Calculated properties

Q: What does GGA-PBEsol give for wurtzite Al0.67Sc0.33N with B on 12.5% of the cation sites (stress-free, one quasi-random Al26Sc16B6N48 cell) (remark: not checked against measurements)?
A: The lattice constant a is 3.245 Å and the lattice constant c is 4.863 Å.

Q: What does PBE0-D4//rev-vdW-DF2 give for gaseous Zr2(acac)2(OiPr)6 in the saturated vapor over solid Zr2(acac)2(OiPr)6 (molecular crystal, space group P-1, 1 formula unit per primitive cell) (remark: the same calculation in rev-vdW-DF2 missed its lab check on differences between like compounds; melting and decomposition are ignored; this method overstates metal-organics' vapor pressures, on average over tenfold; the volume may be wrong, to judge by measurements)?
A: The mole fraction (at the temperature where the vapor pressure is 1 Torr) is 1.

Q: What does r2SCAN ΔSCF give for a Ti atom (bonded to 6 N at 2.10 to 2.14 Å; 4.2 Å into the electrode from the electrode's outer plane) in a stack of TiN(001)/a-Ta2O5/TiN(001) stack (remark: atoms' shifts narrowly missed their lab check; one small model of the interface)?
A: The core-level Ti 2p3/2 binding energy (from the Fermi level, calibrated to one measured line) is 455.10 eV and the core-level Ti 2p binding-energy shift (relative to the mean line inside the electrode) is -0.02 eV.

Task: estimate the optB88-vdW//rev-vdW-DF2 result for (CH3)3CNH adsorbed on TiN(100) exposing both N and Ti atoms (remark: the same calculation in rev-vdW-DF2 missed its lab check).
Answer: formation energy (against CH4(g), NH3(g) and H2(g)) 1.82 eV

Task: estimate the harmonic transition-state theory on optB88-vdW//rev-vdW-DF2 result for the elementary step cyclo[C(CH2CH3)(SiH)CHCHCHCH]* → C5H4Et* + SiH* on IrSi(011) (Si termination, cell axes b < a < c) (remark: the same calculation in rev-vdW-DF2 missed its lab check on barriers; no saddle, as the path falls straight to the products).
Answer: log10 of the forward rate constant in s⁻¹ (200 °C) 6.7, log10 of the forward rate constant in s⁻¹ (300 °C) 7.8, log10 of the forward rate constant in s⁻¹ (400 °C) 8.5 and log10 of the backward rate constant in s⁻¹ (300 °C, per site at unit coverages) 8.1

Q: What does HSE06 on r2SCAN+rVV10 geometries give for anatase TiO2 with 2 Ga for Ti and 2 interstitial H in 8 formula units (lowest arrangement found, stress-free) (remark: the same calculation in r2SCAN+rVV10 missed its lab check; these methods wrongly put other TiO2 phases below rutile)?
A: The energy relative to the rutile phase is -11.1 meV per formula unit.

Q: What does PBE0-D3(BJ)/SMD//B3LYP-D4 give for the Ge–O bond-breaking reaction with two HF in aqueous etching of GeO2, modeled by the Ge(OH)3-OGe(OH)3 cluster (explicit solvation by 3 extra waters, 1 molar etchant in preassociated form, associative channel) (remark: this method missed its lab check)?
A: The Gibbs energy of the reactant complex relative to the separated reactants (25 °C) is 12.5 kJ/mol, the Gibbs energy of the first transition state relative to the separated reactants (Ge-F forms and 2 H transfers, 25 °C) is 35.2 kJ/mol, the Gibbs energy of the first intermediate relative to the separated reactants (adduct, 25 °C) is 16.4 kJ/mol, the Gibbs energy of the second intermediate relative to the separated reactants (adduct, 25 °C) is 17.3 kJ/mol, the Gibbs energy of the third transition state relative to the separated reactants (Ge-O breaks, 25 °C) is 25.8 kJ/mol and the Gibbs energy of the product complex relative to the separated reactants (25 °C) is 1.9 kJ/mol.

Task: estimate the ωB97X-D3(BJ) result for the reactant complex of the gas-phase reaction Si(CH3)3(OCH3) + Si(OH)2(OSiH3)2 → Si(CH3)3(OSi(OH)(OSiH3)2) + CH3OH (singlet; second reactant: a molecular model of a geminal silanol; surface modeled: silica).
Answer: H-O distance (bond that the reaction forms) 1.78 Å and H-O Mayer bond order (bond that the reaction forms) 0.06